We ran DD-r2SCAN on the point defect Br(O) in monoclinic HfO2 [P21/c, No. 14] (on the O site with 3 Hf neighbours at a mean 2.08 Å, net spin 0 μB at charge +3 and 1 μB at charge +2) (remark: it has rearranged away from the named sites; a lower electronic state was found; one charge is never the lowest (negative U); such values missed their lab check) and found that its emission width at 0 K (electron capture at charge +3) is 0.71 eV.